Simulation summary

monoclinic ZrO2 (P21/c), N on O's site next to N on O's site, charge +1, spin 1/2, on the O site with 3 Zr at a mean 2.09 Å and the O site with 3 Zr at a mean 2.09 Å, about C1 symmetry, nucleus: Zr with 5 O at 2.10 to 2.19 Å and 2 N at 2.11 to 2.21 Å, 2.11 Å from the atom with the most spin
functional: HSE06
remark: the isotropic part lacks core polarization
axial ⁹¹Zr hyperfine coupling b (A∥ = a + 2b): -1.61 MHz

HZO (Pc), La replacing Hf adjacent to an O vacancy defect, polar orthorhombic phase, Hf and Zr in alternate (001) planes, charge -2, spin 1/2, on the O site with 2 Hf and 1 Zr at a mean 2.11 Å, about C1 symmetry, nucleus: Zr with 7 O at 2.00 to 2.29 Å, with the most spin
functional: PBEsol on HSE06 geometries
remark: hardly checked against measurements for such a metal; the orbital term is left out, and may be large; the isotropic part lacks core polarization
axial ⁹¹Zr hyperfine coupling b (A∥ = a + 2b): -9.09 MHz

monoclinic hafnia, Ti replacing Hf adjacent to Zr replacing Hf, charge -1, spin 1/2, about C1 symmetry, nucleus: Zr with 7 O at 2.03 to 2.29 Å, part of the defect, 3.85 Å from the atom with the most spin
functional: DD-PBE0 on HSE06 geometries
remark: hardly checked against measurements for such a metal; the isotropic part lacks core polarization
axial ⁹¹Zr hyperfine coupling b (A∥ = a + 2b): -0.25 MHz

aluminum nitride, Zr replacing Al adjacent to an Al vacancy defect, charge -1, spin 1/2, about C1 symmetry, nucleus: Zr with 5 N at 1.93 to 2.52 Å, part of the defect, 4.27 Å from the atom with the most spin
functional: PBEsol on HSE06 geometries
remark: the isotropic part lacks core polarization
axial ⁹¹Zr hyperfine coupling b (A∥ = a + 2b): -0.12 MHz

alpha-quartz silica, Zr replacing Si adjacent to Zr replacing Si, charge -1, spin 1/2, about C1 symmetry, nucleus: Zr with 4 O at 1.97 to 1.99 Å, part of the defect and with the most spin
functional: PBEsol on HSE06 geometries
remark: hardly checked against measurements for such a metal; a lower, rearranged state exists; the orbital term is left out, and may be large; the isotropic part lacks core polarization
axial ⁹¹Zr hyperfine coupling b (A∥ = a + 2b): -13.9 MHz